| compound | system | functional | remark | standard Gibbs energy change at 25 °C [kJ/mol] |
|---|---|---|---|---|
| the aqueous conversion of [Pb(C5H7O2)(OH)] (trigonal pyramidal, singlet, ligand bound by 2 carbonyl O) to [Pb(C5H7O2)(OH)(H2O)] (seesaw, singlet, ligand bound by 2 carbonyl O) | balanced by liquid water; ligand, in any protonation state: acetylacetonate | ωB97M-V/SMD//B3LYP-D4 with 12 explicit outer waters and a learned potential's vibrations | not checked against measurements; unsure by about 10 kJ/mol | 2.0 |
| aqueous conversion of [Ru(C2H6NO)(C2H7NO)(H2O)2]²⁺ (octahedral, doublet, ligand bound by 1 alcohol O, 1 alcohol OH and 2 amine N, protonated at coordinated alcohol O) to [Ru(C2H6NO)(C2H7NO)(H2O)3]²⁺ (octahedral, doublet, ligand bound by 1 alcohol O and 2 amine N, protonated at alcohol O) | balanced by liquid water; ligand, in any protonation state: ethanolamine | ωB97M-V/SMD//B3LYP-D4 with no outer waters | not checked against measurements | 26.3 |
| aqueous conversion of [Ni(NH2OH)(OH)(H2O)4]⁺ (octahedral, triplet, ligand bound by 1 amine N, protonated at O on N) to [Ni(NH2OH)(OH)(H2O)4]⁺ (octahedral, triplet, ligand bound by 1 O on N, protonated at amine N) | ligand, in any protonation state: hydroxylamine | ωB97M-V/SMD//B3LYP-D4 with no outer waters | not checked against measurements | 22.2 |
| aqueous conversion of [V(C6H4O2)(H2O)4]⁺ (octahedral, triplet, ligand bound by 2 phenolic O) to [V(C6H5O2)(OH)(H2O)4]⁺ (octahedral, triplet, ligand bound by 1 phenolic O, protonated at phenolic O) | balanced by liquid water; ligand, in any protonation state: catecholate | ωB97M-V/SMD//B3LYP-D4 with no outer waters | not checked against measurements | 20.6 |
| aqueous conversion of [HfCl3(H2O)4]⁺ (pentagonal bipyramidal, singlet) to [HfCl3(H2O)3]⁺ (octahedral, singlet) | any H2O consumed or released counted as liquid water | ωB97M-V/SMD//B3LYP-D4 with no outer waters | not checked against measurements | 7.6 |
| the aqueous conversion of [Ba(NH3)(H2O)8]²⁺ (capped square antiprismatic, singlet) to [Ba(NH3)(H2O)6]²⁺ (capped trigonal prismatic, singlet) | balanced by liquid water | ωB97M-V/SMD//B3LYP-D4 with no outer waters | not checked against measurements | 2.4 |
| the aqueous conversion of [In(C3H7NO2)(OH)(H2O)4]²⁺ (octahedral, singlet, ligand bound by 1 carboxyl O, protonated at amine N) to [In(C3H7NO2)(OH)(H2O)5]²⁺ (pentagonal bipyramidal, singlet, ligand bound by 1 carboxyl O, protonated at amine N) | balanced by liquid water; ligand, in any protonation state: L-alaninate | PBE0-D3(BJ)/SMD//B3LYP-D4 with no outer waters | not checked against measurements | 27.8 |
| aqueous conversion of [Ce(H2PO2)(H2O)7]²⁺ (dodecahedral, doublet, ligand bound by 1 O) to [Ce(H2PO2)(H2O)8]²⁺ (capped square antiprismatic, doublet, ligand bound by 1 O) | balanced by liquid water; ligand, in any protonation state: hypophosphite | PBE0-D3(BJ)/SMD//B3LYP-D4 with no outer waters | not checked against measurements | 4.4 |
| aqueous conversion of [Co(H2PO4)2(H2O)4]⁺ (octahedral, singlet, ligand bound by 2 phosphoryl O, protonated at phosphoryl O ×4) to [Co(H2PO4)(H3PO4)(OH)(H2O)2]⁺ (trigonal bipyramidal, quintet, ligand bound by 2 phosphoryl O, protonated at phosphoryl O ×5) | balanced by liquid water; ligand, in any protonation state: phosphate | ωB97M-V/SMD//B3LYP-D4 with no outer waters | not checked against measurements | 49.1 |
| aqueous conversion of [Fe(H3SiO4)2(H2O)4] (octahedral, quintet, ligand bound by 2 O, protonated at O ×6) to [Fe(H3SiO4)2(H2O)3] (trigonal bipyramidal, quintet, ligand bound by 2 O, protonated at O ×6) | balanced by liquid water; ligand, in any protonation state: silicate | ωB97M-V/SMD//B3LYP-D4 with no outer waters | not checked against measurements | -3.9 |
| the aqueous conversion of [Sc(C6H4O2)2(H2O)2]⁻ (distorted octahedral, singlet, ligand bound by 4 phenolic O) to [Sc(C6H4O2)2(H2O)3]⁻ (octahedral, singlet, ligand bound by 3 phenolic O) | balanced by liquid water; ligand, in any protonation state: catecholate | ωB97M-V/SMD//B3LYP-D4 with no outer waters | not checked against measurements | 35.0 |
| aqueous conversion of [In(C3H4N2)2(OH)(H2O)3]²⁺ (octahedral, singlet, ligand bound by 2 ring N, protonated at ring N ×2) to [In(C3H4N2)2(OH)(H2O)4]²⁺ (pentagonal bipyramidal, singlet, ligand bound by 2 ring N, protonated at ring N ×2) | balanced by liquid water; ligand, in any protonation state: pyrazole | PBE0-D3(BJ)/SMD//B3LYP-D4 with no outer waters | not checked against measurements | 24.1 |
| aqueous conversion of [Mn(C3H2O4)(OH)(H2O)3]⁻ (trigonal bipyramidal, sextet, ligand bound by 1 carboxyl O) to [Mn(C3H2O4)(OH)(H2O)]⁻ (tetrahedral, sextet, ligand bound by 2 carboxyl O) | balanced by liquid water; ligand, in any protonation state: malonate | LC-ωPBE-D3(BJ)/SMD//B3LYP-D4 with no outer waters | not checked against measurements | -24.1 |
| aqueous conversion of [Cu(C5H7O2)2(H2O)2] (octahedral, doublet, ligand bound by 4 carbonyl O) to [Cu(C5H7O2)2] (square planar, doublet, ligand bound by 4 carbonyl O) | balanced by liquid water; ligand, in any protonation state: acetylacetonate | PBE0-D3(BJ)/SMD//B3LYP-D4 with no outer waters | not checked against measurements | -12.4 |
| aqueous conversion of [Pb(SO4)2(H2O)3]²⁻ (roughly square pyramidal, singlet, ligand bound by 2 sulfuryl O) to [Pb(SO4)2(H2O)2]²⁻ (seesaw, singlet, ligand bound by 2 sulfuryl O) | balanced by liquid water; ligand, in any protonation state: sulfate | PBE0-D3(BJ)/SMD//B3LYP-D4 with no outer waters | not checked against measurements | -14.7 |
| the aqueous conversion of [Fe(C2H5O7P2)(H2O)4]⁻ (octahedral, quintet, ligand bound by 2 phosphoryl O, protonated at alcohol O and phosphoryl O) to [Fe(C2H5O7P2)(H2O)3]⁻ (trigonal bipyramidal, quintet, ligand bound by 2 phosphoryl O, protonated at alcohol O and phosphoryl O) | balanced by liquid water; ligand, in any protonation state: 1-hydroxyethane-1,1-diphosphonate | r²SCAN-D4/SMD//B3LYP-D4 with no outer waters | not checked against measurements | 19.6 |
| aqueous conversion of [Mg(C2H4NO2)(OH)(H2O)3] (octahedral, singlet, ligand bound by 1 amine N and 1 carboxyl O) to [Mg(C2H4NO2)(OH)(H2O)2] (trigonal bipyramidal, singlet, ligand bound by 1 amine N and 1 carboxyl O) | balanced by liquid water; ligand, in any protonation state: glycinate | ωB97M-V/SMD//B3LYP-D4 with no outer waters | not checked against measurements | -1.9 |
| aqueous conversion of [Pd(SO4)2(H2O)2]²⁻ (square planar, singlet, ligand bound by 2 sulfuryl O) to [Pd(SO4)2]²⁻ (square planar, singlet, ligand bound by 4 sulfuryl O) | balanced by liquid water; ligand, in any protonation state: sulfate | ωB97M-V/SMD//B3LYP-D4 with no outer waters | not checked against measurements | -5.4 |
| the aqueous conversion of [WF4(H2O)2] (octahedral, triplet) to [WF4(H2O)2] (octahedral, singlet) | - | r²SCAN-D4/SMD//B3LYP-D4 with no outer waters | not checked against measurements | 81.0 |
| aqueous conversion of [Sn(H3SiO4)2(H2O)2] (seesaw, singlet, ligand bound by 2 O, protonated at O ×6) to [Sn(H3SiO4)2(H2O)] (trigonal pyramidal, singlet, ligand bound by 2 O, protonated at O ×6) | balanced by liquid water; ligand, in any protonation state: silicate | LC-ωPBE-D3(BJ)/SMD//B3LYP-D4 with no outer waters | not checked against measurements | -5.9 |
| the aqueous conversion of [Fe(C4H14N3)(OH)(H2O)3]³⁺ (octahedral, sextet, ligand bound by 2 amine N, protonated at amine N) to [Fe(C4H15N3)(OH)2(H2O)3]³⁺ (octahedral, sextet, ligand bound by 1 amine N, protonated at amine N ×2) | balanced by liquid water; ligand, in any protonation state: diethylenetriamine | r²SCAN-D4/SMD//B3LYP-D4 with no outer waters | not checked against measurements | -15.8 |
| the aqueous conversion of [Y(SO4)2(H2O)7]⁻ (capped square antiprismatic, singlet, ligand bound by 2 sulfuryl O) to [Y(SO4)2(H2O)5]⁻ (capped trigonal prismatic, singlet, ligand bound by 2 sulfuryl O) | balanced by liquid water; ligand, in any protonation state: sulfate | ωB97M-V/SMD//B3LYP-D4 with no outer waters | not checked against measurements | -10.9 |
| aqueous conversion of [Cd(C3H2O4)2(H2O)3]²⁻ (octahedral, singlet, ligand bound by 3 carboxyl O) to [Cd(C3H2O4)2(H2O)]²⁻ (square pyramidal, singlet, ligand bound by 4 carboxyl O) | balanced by liquid water; ligand, in any protonation state: malonate | ωB97M-V/SMD//B3LYP-D4 with no outer waters | not checked against measurements | 1.2 |
| aqueous conversion of [Hf(C7H3NO4)(OH)2(H2O)2] (pentagonal bipyramidal, singlet, ligand bound by 2 carboxyl O and 1 ring N) to [Hf(C7H3NO4)(OH)2(H2O)3] (dodecahedral, singlet, ligand bound by 2 carboxyl O and 1 ring N) | balanced by liquid water; ligand, in any protonation state: dipicolinate | PBE0-D3(BJ)/SMD//B3LYP-D4 with no outer waters | not checked against measurements | 27.3 |